At the LDA level, Sc-substituted wurtzite AlN (33.3% cation-site substitution) ((0001) film, -2% biaxial strain, Al32Sc16N48 SQS cell, homogeneous polarization switching via the h-BN-like structure) (remark: not checked against measurements) shows a switching barrier of 325.5 meV per formula unit and an energy of the reversed state relative to the start, with the dopants left in place of 1.2 meV per formula unit.
At the r2SCAN+rVV10 level, cation-deficient wurtzite Zn0.67Mg0.33O with 2.08% of cation sites vacant to compensate Ti on 2.08% of cation sites (stress-free, one Zn30Mg16TiO48 SQS, homogeneous ferroelectric reversal along the path through the layered-hexagonal nonpolar reference) (remark: not checked against measurements) shows a switching barrier of 30.2 meV per formula unit, an energy of the reversed state relative to the start, with the dopants left in place of 4.5 meV per formula unit and a spontaneous polarization (half the charge switched along c) of 79.3 μC/cm².
At the r2SCAN level, polar orthorhombic (Pca21) HfO2 with Al on 6.25% of the cation sites and compensating vacancies on 1.56% of the O sites (biaxially strained (-1%) (111) film, single Hf30Al2O63 SQS, coherent polarization reversal, O-crossing path through Pbcm (cation planes traversed)) (remark: not checked against measurements) shows a switching barrier of 161.3 meV per formula unit, an energy of the reversed state relative to the start, with the dopants left in place of 11.1 meV per formula unit and a spontaneous polarization (half the charge switched along c) of 73.1 μC/cm².
At the r2SCAN+rVV10 level, ZrO2 (Pca2₁) ((111) film under 0% biaxial strain, lowest of the unconstrained polarization-reversal paths found, 32 f.u. reversed) (remark: not checked against measurements) shows a switching barrier of 42.4 meV per formula unit.
According to PBEsol, polar orthorhombic (Pca21) HfO2 with Sr on 3.12% of the cation sites and compensating vacancies on 1.56% of the O sites (biaxially strained (0%) (001) film, single Hf31SrO63 SQS, coherent polarization reversal, O-crossing path through Pbcm (cation planes traversed)) (remark: not checked against measurements) has a switching barrier of 163.6 meV per formula unit, an energy of the reversed state relative to the start, with the dopants left in place of -0.1 meV per formula unit and a spontaneous polarization (half the charge switched along c) of 65.7 μC/cm².
At the HSE06 on r2SCAN+rVV10 geometries level, Ga,F-codoped polar orthorhombic ZrO2 (Pca2₁) with Ga on 6.25% of cation sites and F on 3.12% of anion sites (fully relaxed, one Zr30Ga2O62F2 SQS, uniform shift-across (SA) switching path through Pbcm, O passing through the cation planes) (remark: not checked against measurements) shows a switching barrier of 151.4 meV per formula unit.
At the HSE06 on r2SCAN+rVV10 geometries level, the polar Pca2₁ phase of Hf0.5Zr0.5O2 with 12.5 cat.% Sc and 12.5 cat.% Ta (unstressed, a single quasi-random Hf12Zr12Sc4Ta4O64 supercell, uniform P reversal in which polar and spacer layers trade places) (remark: not checked against measurements; may be too low, as this method's own top may lie elsewhere; another path to the same state is lower) shows a switching barrier of 35.1 meV per formula unit.
According to HSE06 on r2SCAN+rVV10 geometries, the polar Pca2₁ phase of HfO2 with 6.25 cat.% La and 3.12 cat.% W (fully relaxed, one Hf29La2WO64 SQS, uniform shift-across (SA) switching path through Pbcm, O passing through the cation planes) (remark: not checked against measurements) has a switching barrier of 182.6 meV per formula unit.
According to HSE06 on r2SCAN+rVV10 geometries, Y-substituted wurtzite GaN (33.3% cation-site substitution) ((0001) film, -2% biaxial strain, Ga32Y16N48 SQS cell, homogeneous polarization switching via the h-BN-like structure) (remark: not checked against measurements) has a switching barrier of 395.0 meV per formula unit.
According to HSE06 on r2SCAN+rVV10 geometries, wurtzite-type AlN with calcium substituted on 25% and tantalum on 12.5% of the cation sites (cell relaxed to zero stress, single Al30Ca12Ta6N48 SQS, lowest-energy polarization inversion path found with no imposed uniformity, 48 f.u.) (remark: not checked against measurements) has a switching barrier of 51.1 meV per formula unit.
According to RPA@r2SCAN on r2SCAN+rVV10 geometries, HfO2 (Pca2₁) ((001) film, +2% biaxial strain, homogeneous switching via the tetragonal phase) (remark: not checked against measurements; the tetragonal structure is no minimum here, so the path may pass by others) has a switching barrier of 90.3 meV per formula unit.
At the LDA level, the polar Pca2₁ phase of HfO2 with 6.25 cat.% Y and 6.25 cat.% Ta (unstressed, a single quasi-random Hf28Y2Ta2O64 supercell, uniform P reversal in which polar and spacer layers trade places) (remark: not checked against measurements; another path to the same state is lower) shows a switching barrier of 125.3 meV per formula unit.
At the r2SCAN+rVV10 level, B-substituted wurtzite GaN (4.17% cation-site substitution) ((0001) film, -1% biaxial strain, Ga46B2N48 SQS cell, homogeneous polarization switching via the h-BN-like structure) (remark: not checked against measurements) shows a switching barrier of 584.7 meV per formula unit and an energy of the reversed state relative to the start, with the dopants left in place of 0.0 meV per formula unit.
According to LDA, polar orthorhombic (Pca21) Hf0.5Zr0.5O2 with Gd on 6.25% of the cation sites and compensating vacancies on 1.56% of the O sites ((001) film at -1% biaxial strain, one quasi-random Hf15Zr15Gd2O63 cell, uniform polarization reversal through the tetragonal structure) (remark: not checked against measurements) has a switching barrier of 38.9 meV per formula unit, an energy of the reversed state relative to the start, with the dopants left in place of 20.2 meV per formula unit and a spontaneous polarization (half the charge switched along c) of 53.0 μC/cm².
According to r2SCAN, polar orthorhombic (Pca21) Hf0.5Zr0.5O2 with La on 6.25% of the cation sites and compensating vacancies on 1.56% of the O sites ((001) film, in-plane biaxial strain -3%, a single quasi-random Hf15Zr15La2O63 configuration, best (lowest) unconstrained path found for reversing P in 32 f.u.) (remark: not checked against measurements; the path passes a structure below both polar states) has a switching barrier of 24.8 meV per formula unit.
According to r2SCAN+rVV10, wurtzite-type Al0.67Sc0.33N with zinc substituted on 4.17% and titanium on 4.17% of the cation sites (stress-free, one Al28Sc16Ti2Zn2N48 SQS, homogeneous ferroelectric reversal along the path through the layered-hexagonal nonpolar reference) (remark: not checked against measurements; probably an upper bound) has a switching barrier of 59.1 meV per formula unit.
According to PBEsol, Y-substituted wurtzite Al0.75Sc0.25N (8.33% cation-site substitution) ((0001) film, in-plane biaxial strain -1%, a single quasi-random Al32Sc12Y4N48 configuration, best (lowest) unconstrained path found for reversing P in 48 f.u.) (remark: not checked against measurements) has a switching barrier of 63.2 meV per formula unit.
At the r2SCAN+rVV10 level, cerium-doped Hf0.5Zr0.5O2 in the polar Pca2_1 phase, Ce on 6.25% of cation sites (biaxially strained (+2%) (001) film, single Hf15Zr15Ce2O64 SQS, coherent polarization reversal, O-crossing path through Pbcm (cation planes traversed)) (remark: not checked against measurements) shows a switching barrier of 152.4 meV per formula unit, an energy of the reversed state relative to the start, with the dopants left in place of 0.1 meV per formula unit and a spontaneous polarization (half the charge switched along c) of 71.6 μC/cm².
According to HSE06 on r2SCAN+rVV10 geometries, polar orthorhombic (Pca21) HfO2 with B on 6.25% of the cation sites and compensating vacancies on 1.56% of the O sites (cell relaxed to zero stress, single Hf30B2O63 SQS, lowest-energy polarization inversion path found with no imposed uniformity, 32 f.u.) (remark: not checked against measurements) has a switching barrier of 68.8 meV per formula unit.
According to LDA, polar orthorhombic (Pca21) HfO2 with La on 6.25% of the cation sites and Nb on 6.25% of the cation sites (stress-free, one quasi-random Hf28La2Nb2O64 cell, uniform polarization reversal with the polar and spacer layers swapping roles) (remark: not checked against measurements; the band's highest image may be no saddle; another path to the same state is lower) has a switching barrier of 113.1 meV per formula unit.
According to LDA, wurtzite Ga0.75Sc0.25N with La on 12.5% of the cation sites (stress-free, one quasi-random Ga30Sc12La6N48 cell, uniform polarization reversal through the layered hexagonal structure) (remark: not checked against measurements) has a switching barrier of 210.1 meV per formula unit, an energy of the reversed state relative to the start, with the dopants left in place of 5.8 meV per formula unit and a spontaneous polarization (half the charge switched along c) of 109.9 μC/cm².
At the LDA level, Mg-substituted wurtzite ZnO (33.3% cation-site substitution) ((0001) film, -1% biaxial strain, Zn32Mg16O48 SQS cell, homogeneous polarization switching via the h-BN-like structure) (remark: not checked against measurements) shows a switching barrier of 272.0 meV per formula unit and an energy of the reversed state relative to the start, with the dopants left in place of -0.1 meV per formula unit.
According to PBEsol, polar orthorhombic (Pca21) ZrO2 with Lu on 12.5% of the cation sites and Nb on 12.5% of the cation sites (stress-free, one quasi-random Zr24Lu4Nb4O64 cell, uniform polarization reversal through the tetragonal structure) (remark: not checked against measurements) has a switching barrier of 33.8 meV per formula unit, an energy of the reversed state relative to the start, with the dopants left in place of -1.2 meV per formula unit and a spontaneous polarization (half the charge switched along c) of 54.4 μC/cm².
At the PBEsol level, the polar Pca2₁ phase of ZrO2 with 12.5 cat.% Gd and 12.5 cat.% Nb (unstressed, a single quasi-random Zr24Gd4Nb4O64 supercell, uniform P reversal in which polar and spacer layers trade places) (remark: not checked against measurements) shows a switching barrier of 20.9 meV per formula unit, an energy of the reversed state relative to the start, with the dopants left in place of -7.1 meV per formula unit and a spontaneous polarization (half the charge switched along c) of 52.3 μC/cm².